Calculated properties

[rev-vdW-DF2//r2SCAN+rVV10] NH3 adsorbed on amorphous SiO2 with 4.1 OH per nm², coverage 0.69 per nm², intact (remark: the same calculation in r2SCAN+rVV10 missed its lab check; one small patch, and a learned potential made the glass; the surface is metastable, as it has a lower form): adsorption energy, defined as E(adsorbate/surface) − E(surface) − E(free adsorbate) = -0.89 eV